First-principles data

Calculations on orthorhombic LiLa₄AlTiO₁₀ (space group Cmc2₁, No. 36) with r2SCAN yield a theoretical density of 6.33 g cm⁻³, an E$_{hull}$ (compound itself excluded from the hull) of 27 meV/atom and a cohesive energy of the solid of 6.67 eV/atom.
Calculations on BaB$_{6}$O (space group P4/mmm, No. 123) with r2SCAN yield a theoretical density of 3.95 g cm⁻³, a cohesive energy of the solid of 6.09 eV/atom and a DOS at the Fermi level of 0.04 per eV per atom.
With r2SCAN, we obtain for mu-W$_{6}$Co$_{7}$ a theoretical density of 15.12 g cm⁻³, an E$_{hull}$ (compound itself excluded from the hull) of 95 meV/atom, a cohesive energy of the solid of 6.13 eV/atom and a DOS at the Fermi level of 0.76 per eV per atom.
Calculations on YMoBO$_{6}$ (space group P2$_{1}$, No. 4) with r2SCAN yield a theoretical density of 4.61 g cm⁻³, an E$_{hull}$ (compound itself excluded from the hull) of 42 meV/atom and a cohesive energy of the solid of 6.44 eV/atom.
Calculations on zinc-blende magnesium selenide (space group F$\bar{4}$3m, No. 216) with r2SCAN+rVV10 yield a theoretical density of 3.29 g cm⁻³, an E$_{hull}$ (compound itself excluded from the hull) of 24 meV/atom and a cohesive energy of the solid of 3.71 eV/atom. As measured, MgSe (phase not stated) has a cohesive energy of 662 kJ/mol (heats of formation). As measured, MgSe (rock salt, Fm-3m) has a density of 4.21 g/cm³.
With r2SCAN+rVV10, we obtain for Bi$_{4}$O$_{2}$(SO$_{4}$)S$_{3}$ (space group C2, No. 5) a theoretical density of 7.30 g cm⁻³, an E$_{hull}$ (compound itself excluded from the hull) of 35 meV/atom and a cohesive energy of the solid of 3.95 eV/atom.
With r2SCAN+rVV10, we obtain for In$_{2}$VAsSe$_{6}$ (space group P$\bar{1}$, No. 2) a theoretical density of 5.76 g cm⁻³, an E$_{hull}$ (compound itself excluded from the hull) of 11 meV/atom, a cohesive energy of the solid of 3.56 eV/atom and a DOS at the Fermi level of 0.16 per eV per atom.
Calculations on LaAg (space group P21/m) (no spin) with r2SCAN yield a theoretical density of 7.17 g cm⁻³, a cohesive energy of the solid of 3.66 eV/atom and a DOS at the Fermi level of 0.715 per eV per atom.
Calculations on NiFe2O4 (space group Imma) with r2SCAN+U yield a theoretical density of 5.29 g cm⁻³. In experiments on NiFe2O4 (spinel, Fd-3m), the density is 5.38 g/cm³ (298 K).
With r2SCAN+rVV10, we obtain for CuIn$_{2}$GeO$_{6}$ (space group P2$_{1}$/c, No. 14) a theoretical density of 7.11 g cm⁻³, an E$_{hull}$ (compound itself excluded from the hull) of 44 meV/atom and a cohesive energy of the solid of 4.71 eV/atom.
Calculations on Li2AcV2O6 (space group I4/mmm) with r2SCAN yield a theoretical density of 5.49 g cm⁻³, an E$_{hull}$ (compound itself excluded from the hull) of 221 meV/atom, a cohesive energy of the solid of 5.68 eV/atom and a DOS at the Fermi level of 0.10 per eV per atom.
With r2SCAN+rVV10, we obtain for BiMg2Se3F (space group P-6m2) a theoretical density of 5.96 g cm⁻³, an E$_{hull}$ (compound itself excluded from the hull) of 256 meV/atom and a cohesive energy of the solid of 3.53 eV/atom.
Calculations on LiV$_{2}$Mo$_{4}$N$_{8}$ (space group Cmcm, No. 63) with PBEsol yield a theoretical density of 7.10 g cm⁻³, an E$_{hull}$ (compound itself excluded from the hull) of 42 meV/atom and a DOS at the Fermi level of 0.43 per eV per atom.
Calculations on Nb$_{3}$N$_{2}$ (space group Immm, No. 71) with r2SCAN yield a theoretical density of 8.24 g cm⁻³, an E$_{hull}$ (compound itself excluded from the hull) of 96 meV/atom, a cohesive energy of the solid of 6.85 eV/atom and a DOS at the Fermi level of 0.54 per eV per atom.
Calculations on MnZn2P2 (space group P-4m2) with r2SCAN+rVV10 yield a theoretical density of 4.69 g cm⁻³ and a cohesive energy of the solid of 3.15 eV/atom.
Calculations on ordered FeGa$_{0.5}$Al$_{0.5}$ (space group I4/mmm, No. 139) with r2SCAN yield a theoretical density of 6.73 g cm⁻³, a cohesive energy of the solid of 4.05 eV/atom and a DOS at the Fermi level of 0.381 per eV per atom.